| formula | system | method | remark | Fermi-contact hyperfine coupling a for silicon-29 [MHz] | axial spin-dipolar term b of the ²⁹Si A-tensor (A∥ = a_iso + 2b) [MHz] |
|---|---|---|---|---|---|
| 4H-silicon carbide | complex of Ga replacing Si and Be replacing Si, 4H polytype, charge 0, spin 1/2, on the hexagonal site of Si and the hexagonal site of Si, about C1 symmetry, nucleus: Si with 4 C at 1.86 to 1.90 Å, 1.86 Å from the atom with the most spin | r2SCAN on HSE06 geometries | not fully relaxed; probably depends on the cell's size; the isotropic part lacks core polarization | 10.3 | 0.21 |
| c-silicon | complex of H at an interstitial site and a substitutional S impurity, charge 0, spin 1/2, about C3v symmetry, nucleus: Si with 1 S at 2.33 Å and 3 Si at 2.34 to 2.35 Å, with the most spin, mean of 3 alike | PBEsol on HSE06 geometries | the cell is far too small for this state; the isotropic part lacks core polarization | -23.2 | -6.49 |